First-principles data

According to r2SCAN meta-GGA, the (112̄0) surface plane of hexagonal YTeCl [P6₃mc, No. 186] (8.5 Å slab) has an ionization energy of 5.56 eV.

At the GGA-PBEsol level, the (112̄0) surface plane of trigonal Ag₂LiCl₂Br [P3m1, No. 156] (5.8 Å slab) shows a calculated band gap of 2.08 eV.

According to HSE06@PBE, hexagonal ordered GaSe₀.₅S₀.₅ [P6₃mc, No. 186] (biaxially strained by -1.5% in the (0001) plane) has a calculated widest gap near the Fermi level of 2.088 eV and a calculated gap between filled and empty levels of 2.088 eV.

According to r2SCAN meta-GGA, Mg3ZnSiGeO8 [P3m1] has a lattice constant a of 5.960 Å and a lattice constant c of 4.861 Å.

According to r2SCAN meta-GGA, Bi on the vanadium site (Bi_V) in tetragonal TiVO₄ [P4̄2₁m, No. 113] (1/4 substitution) has a density of states within about 0.4 eV of the Fermi level of 0.144 states/eV per atom, a spin polarisation near the Fermi level of 75.28 %, a net spin moment of the cell of 2.001 μB and a largest spin moment on one atom of 1.003 μB.

According to MACE-MPA-0 (machine-learned potential), an atomically thin sheet of MoSeTe has a formation energy of -0.49 eV/atom.

At the DFT-LDA level, an atomically thin sheet of monoclinic InSb₂S₄Cl [C2/m, No. 12] (1-layer) shows an electron affinity of 4.78 eV.

According to vdW-DF, In on the Sn site (InSn) in trigonal ordered Sn₀.₅Ge₀.₅Se₂ [P3̄m1, No. 164] (1/4 substitution) (remark: doubtful) has a density of states within about 0.4 eV of the Fermi level of 0.334 states/eV per atom.

At the GGA-PBE level, neutral N at an interstitial site (Nᵢ) in Ir (27-atom supercell, elemental reference states) (remark: doubtful: it includes the strain energy of another functional's geometry) shows a formation energy of 4.02 eV.

At the r2SCAN meta-GGA level, the (100) surface plane of tetragonal ordered Sn₀.₅Ge₀.₅O₂ [P4̄2₁m, No. 113] (6.9 Å slab) shows a surface energy of 1.27 J/m2.

At the GGA-PBEsol level, neutral Al on the P site (AlP) in rhombohedral ordered AlP₀.₅As₀.₅ [R3m, No. 160] (28-atom supercell under +4.5% (0001) biaxial strain ({111} of the parent cubic lattice)) shows a mean outward shift of the defect site's first shell of neighbours of 0.158 Å and a largest shift of a host atom of 0.241 Å.

According to r2SCAN meta-GGA, rhombohedral ZnHgSTe [R3m, No. 160] has a volume of 27.2 Å³/atom.

According to PBEsol+D3, the (001) surface of Cs2O [Pnnm] (6.3 Å film) has an ionization energy of 1.00 eV.

At the SevenNet-0 (machine-learned potential) level, a neutral N vacancy (VN) (site 1 of 4) in trigonal Ge₃N₄ [P31c, No. 159] (nitrogen-rich, 28 atoms/cell) shows a formation energy of 2.09 eV.

According to GGA-PBEsol, a neutral In self-interstitial (Inᵢ) in trigonal In₃NAs₂ [P3m1, No. 156] (supercell size: 24 atoms) has a largest shift of a host atom of 1.071 Å.

At the mBJ level, SnGeSi6O16 [C2/m] shows a mean electron effective mass of 0.44 m_e.